transition-state theory on optB88-vdW//r2SCAN+rVV10 gives the reaction O-H* + HfCl4 → O-HfCl3* + HCl at a full inhibitor layer of dichlorodimethylsilane (bound by SiMe2Cl2 + H* → SiC2H6Cl* + HCl; 3.3 per nm²) on OH-terminated amorphous HfO2 (6.7 OH nm⁻²) (1.19 nm² supercell, gas pressure 10 Pa) (remark: not checked against measurements; one patch of a glass that a learned potential made; with estimated vibrations) a log10 of the net turnover frequency in s⁻¹ at 150 °C, neglecting competing reactions of -16.3, a log10 of the net turnover frequency in s⁻¹ at 250 °C, neglecting competing reactions of -13.4 and a log10 of the net turnover frequency in s⁻¹ at 350 °C, neglecting competing reactions of -11.4. transition-state theory on r2SCAN+rVV10 gives the reaction SiMe2(C2H4CF3)(NMe2) → C7H15F3NSi* + H* (by C-H scission, on the surface's metal atoms; SiMe2(C2H4CF3)(NMe2) = (dimethylamino)dimethyl(3,3,3-trifluoropropyl)silane) on bare TiN(100) slab (1.16 nm² supercell, gas pressure 10 Pa) (remark: this method missed its lab check on sticking probabilities; assumes that the H is carried off) a log10 of the net turnover frequency in s⁻¹ at 150 °C, neglecting competing reactions of -4.3, a log10 of the net turnover frequency in s⁻¹ at 250 °C, neglecting competing reactions of -4.2, a log10 of the net turnover frequency in s⁻¹ at 350 °C, neglecting competing reactions of -4.1 and a log10 of the net turnover frequency in s⁻¹ at 450 °C, neglecting competing reactions of -4.1. transition-state theory on rev-vdW-DF2//r2SCAN+rVV10 gives the reaction HfCpCl3 → Hf(C5H5)Cl2* + Cl* (HfCpCl3 = trichloro(cyclopentadienyl)hafnium) at a full inhibitor layer of butanethiol (bound by BuSH → C4H9S* + ½ H2; 6.1 per nm²), less one molecule per cell, on clean (110) surface of tungsten (1.48 nm² supercell, gas pressure 10 Pa) (remark: not checked against measurements; from a constrained structure, not a true saddle; the inhibitors move aside, over an unknown barrier; the product can fall back, so it assumes a further step that takes 1 s; the reference layer relaxed to a lower form; the top may be a constrained point on the way into the layer; with estimated vibrations) a log10 of the net turnover frequency in s⁻¹ at 150 °C, neglecting competing reactions of -32.0, a log10 of the net turnover frequency in s⁻¹ at 250 °C, neglecting competing reactions of -28.8 and a log10 of the net turnover frequency in s⁻¹ at 350 °C, neglecting competing reactions of -26.5.